PBEsol ΔSCF on r2SCAN+rVV10 geometries predicts that a Hf atom (in C11H24HfN3; bonded to 3 N and 5 C, and to O of the surface) of reacted HfCp(NMe2)3 (turned into C11H24HfN3 (with H from the slab, on Hf and O)) on hydroxylated m-HfO2(001) at a bridging OH coverage of 7.6 nm⁻² (at a coverage of 0.95/nm²) (remark: not checked against measurements; other products may be lower; less sure for a transition metal in a compound) has a Hf 4f7/2 BE shift vs. Hf bound to 3 N and 5 C in CpHf(NMe2)3 vapor of 1.25 eV.